Computed values

HSE06+D3 gives Sb2Te5O16F8 (P21/c) a computed least direct gap of 3.38 eV, a density of 5.72 g/cm³ and an energy above competing phases of 25 meV/atom.